Ti4In3B2 (P4/mmm) by DFT-r2SCAN -> volume per atom 15.7 A^3/atom